DFT results

1. Ta4Nb2Ge3C3 (C2/c): r²SCAN first-neighbor distance r(Ta–C) 2.19 Å, first-neighbor distance r(Nb–C) 2.23 Å, first-neighbor distance r(Nb–Ge) 2.69 Å
2. CuPd9Sc2 (P4/mmm): r²SCAN first-neighbor distance r(Pd–Cu) 2.73 Å, Pd–Pd nearest-neighbor distance 2.73 Å, first-neighbor distance r(Sc–Pd) 2.78 Å
3. Cu2InSe2S (Cc): r²SCAN first-neighbor distance r(Cu–S) 2.25 Å, first-neighbor distance r(Cu–Se) 2.38 Å, first-neighbor distance r(In–S) 2.48 Å
4. C15H20Cl2NRh (P21/m): r²SCAN+rVV10 first-neighbor distance r(H–C) 1.08 Å, first-neighbor distance r(N–C) 1.34 Å, C–C nearest-neighbor distance 1.39 Å, first-neighbor distance r(N–Rh) 2.11 Å, first-neighbor distance r(Rh–Cl) 2.43 Å
5. Fe3Si2W (P4/mmm): r²SCAN first-neighbor distance r(Fe–Si) 2.35 Å, first-neighbor distance r(W–Fe) 2.62 Å
6. LaNi2Zn10 (Fmmm): r²SCAN first-neighbor distance r(Ni–Zn) 2.48 Å, Zn–Zn nearest-neighbor distance 2.49 Å, first-neighbor distance r(La–Zn) 3.12 Å
7. Cs3F6Tb (Fm-3m): r²SCAN first-neighbor distance r(Tb–F) 2.18 Å, first-neighbor distance r(Cs–F) 2.80 Å
8. CdLa2Si2 (P4/mbm): r²SCAN Si–Si nearest-neighbor distance 2.38 Å, first-neighbor distance r(Cd–Si) 3.05 Å, first-neighbor distance r(La–Si) 3.14 Å
9. B4MoSc (P6/mmm): r²SCAN B–B nearest-neighbor distance 1.77 Å, first-neighbor distance r(Mo–B) 2.41 Å, first-neighbor distance r(Sc–B) 2.49 Å
10. Cl6PbTc (C2/m): r²SCAN+rVV10 first-neighbor distance r(Tc–Cl) 2.35 Å, first-neighbor distance r(Pb–Cl) 2.95 Å
11. YbPuSi2O7 (C2): r²SCAN+U first-neighbor distance r(Si–O) 1.62 Å, first-neighbor distance r(Yb–O) 2.24 Å, first-neighbor distance r(Pu–O) 2.29 Å
12. Mo4P3 (Pnma): r²SCAN first-neighbor distance r(Mo–P) 2.38 Å
13. Au3Pt2 (R-3m): r²SCAN Pt–Pt nearest-neighbor distance 2.79 Å, Au–Au nearest-neighbor distance 2.84 Å
14. La8RuZn2 (C2/m): r²SCAN first-neighbor distance r(La–Ru) 2.70 Å, first-neighbor distance r(La–Zn) 3.10 Å
15. Pd8V2Zr (C2/m): r²SCAN first-neighbor distance r(V–Pd) 2.66 Å, first-neighbor distance r(Zr–Pd) 2.77 Å
16. AlC2SiTa4 (P-6m2): r²SCAN first-neighbor distance r(Ta–C) 2.18 Å, first-neighbor distance r(Ta–Si) 2.64 Å, first-neighbor distance r(Ta–Al) 2.84 Å